Simulation summary

| compound | symmetry | theory | result |
|---|---|---|---|
| CsYSnCl6 | P312 | r2SCAN+rVV10 | electron effective mass 2.50 electron masses |
| Mg(NH3)2Cl2 (diamminemagnesium chloride) | Imma | r2SCAN+rVV10 | shear modulus 12.1 GPa; Young's modulus 31.1 GPa; Poisson ratio 0.29; density 1.77 g/cm³; hydrostatic bulk modulus 24.5 GPa; universal anisotropy index 0.79 |
| CaY2VO6 | P1 | r2SCAN+U | hole mass (at 22° from [101]) 5.0 m_e; hole mass (at 8° from b) 17 m_e |
| K2Na2CeS4 | C2/m | r2SCAN+rVV10 | distance to the next valence band 0.00 eV |
| K3CePu2S6 | C2/m | r2SCAN+rVV10 | electron effective mass 14.00 electron masses |
| Ca5In2Sn | I4/mcm | r2SCAN meta-GGA | elastic constant (C11) 52.3 GPa; elastic constant (C12) 21.3 GPa; elastic constant (C13) 23.2 GPa; elastic constant (C33) 35.4 GPa; elastic constant (C44) 22.6 GPa; elastic constant (C66) 28.0 GPa |
| CsSmSiS4 | P212121 | r2SCAN+rVV10 shifted to the HSE06 gap | refractive index at 589 nm (along a) 2.26; refractive index at 589 nm (along b) 2.22; refractive index at 589 nm (along c) 2.19 |
| BaSr2Te3 | P-3m1 | r2SCAN+rVV10 | distance to the next valence band 0.00 eV |
| CsMn2SnBr8 | P-3 | r2SCAN+U+rVV10 | magnetic moment 0.75 μB per atom |
| ZnGa5 | P4/mmm | r2SCAN meta-GGA | volume 17.2 Å³ per atom |
| Gd2Cu(SO4)2(TeO3)2 | P-1 | r2SCAN meta-GGA | magnetic moment 0.00 μB per atom |
| Cu3P8S6Cl3 | Pnma | r2SCAN meta-GGA | calculated least direct gap 2.05 eV |
| RbNa2Ge2Br7 | Imm2 | r2SCAN with spin–orbit coupling | r2SCAN gap with the coupling 1.48 eV |
| Y3Ag2Zn9 | Immm | r2SCAN meta-GGA | plasma frequency 3.88 eV; rms Fermi velocity 4.98 ×10⁵ m/s; resistivity times mean free path 18.2 ×10⁻¹⁶ Ω m²; lowest plasma frequency 3.28 eV; highest plasma frequency 4.64 eV; resistivity times mean free path along best axis 13.7 ×10⁻¹⁶ Ω m² |
| Rb3AgCu2F9 | P-1 | r2SCAN+U | magnetic moment 0.00 μB per atom |
| Y4SnSb2 | I-42d | r2SCAN meta-GGA | mean spins with what they induce (Y) 0.49 μB |